crystal	case	theory	shortest Zn-Cu distance from the solute [Å]	Bader charge of the Zn solute [e]	Voronoi volume of the Zn solute [Å³]
Zn in the fcc-Cu Σ9(111)/(1̄1̄5)[11̄0] asymmetric tilt GB	most favorable segregation site, 1 solute per 1.00 nm²	DFT-r2SCAN	2.54	0.26	12.9